When gallium aluminum phosphide (GaAl4P5) in R3m is calculated with DFT-PBEsol (remark: without LO-TO splitting), the highest zone-center phonon is 470 cm-1.
When Sn2Si3C4Ge in R3m (under an applied pressure of 4.5 GPa) is calculated with DFT-HSE06, the volume is 14.0 Å³/atom.
When gallium(III) sulfide in Imm2 is calculated with DFT-r2SCAN (remark: doubtful: two programs disagree under PBEsol), the calculated smallest direct gap is 2.084 eV. Measurements on Ga2S3 (Cc) find a band gap of 3.2 eV.
We ran DFT-r2SCAN on NaLiMg2I6 in Cm and found that its density is 3.695 g/cm³, its mean distance to the nearest neighbour is 2.785 Å, its lattice constant a is 19.61 Å, its lattice constant b is 4.474 Å, its lattice constant c is 8.802 Å and its β of the conventional cell is 102.1 °.
We ran DFT-r2SCAN on intermetallic Ba2SrLa3Ca6 in I4mm (+3% (110) biaxial strain) (remark: without LO-TO splitting) and found that its highest zone-center phonon is 152 cm-1.
When In2GaAlP3Sb in Cm (-1% (001) biaxial strain) is calculated with DFT-HSE06, the calculated band gap is 0.89 eV.
When γ-gallium selenide is calculated with PET-OMat-S (machine-learned potential) (remark: doubtful: it includes the strain energy of another functional's geometry), the formation energy is -0.57 eV/atom. As measured, GaSe (phase not stated) has a formation enthalpy of -145 kJ/mol (single crystal, 298.15 K, combustion and synthesis calorimetry).
When copper nickel aluminum phosphide (CuNi4AlP) in P4/mmm is calculated with SevenNet-0 (machine-learned potential) (remark: without LO-TO splitting), the highest zone-center phonon is 310 cm-1.
We ran DFT (LDA) on Mg2SiTe4 in I-42m and found that its formation energy is -0.43 eV/atom.
When Hf2Zr2Al3 in P6/mmm is calculated with DFT-PBEsol, the elastic constant C33 is 225.7 GPa, the elastic constant C44 is 75.76 GPa, the Poisson's ratio (Hill average) is 0.210, the longitudinal speed of sound in a polycrystal is 5.425 km/s, the transverse speed of sound in a polycrystal is 3.288 km/s and the elastic Debye temperature is 405.4 K.
When intermetallic Co2Ni3Ru3 in Immm is calculated with DFT-PBEsol, the bulk modulus is 268 GPa.
When Ag2TeI6 in P-31m is calculated with r2SCAN+rVV10 (remark: doubtful), the electron effective mass is 0.52 m_e.
We ran DFT-HSE06 on germanium disulfide in I-42d (-1.2% (110) biaxial strain) and found that its lowest optical phonon at the zone centre (negative if imaginary) is 97.22 cm⁻¹.
We ran DFT-PBEsol on strontium copper ruthenium germanide (SrCuRuGe2) in I-4m2 and found that its elastic constant C33 is 97.90 GPa, its elastic constant C44 is 61.04 GPa, its Drude plasma energy (mean over directions) is 3.907 eV, its Drude plasma energy (in the basal plane) is 4.181 eV, its Drude plasma energy (along c) is 3.291 eV and its resistivity times mean free path, ρλ (mean over directions) is 13.76 10⁻¹⁶ Ω m².
We ran HSE12 on TaSTe in F-43m and found that its volume is 24.4 Å³/atom.
We ran DFT (LDA) on rock salt titanium carbide and found that its density of states within about 0.2 eV of the Fermi level is 0.153 states/eV per atom and its mean Fermi velocity is 5.516 10⁵ m/s.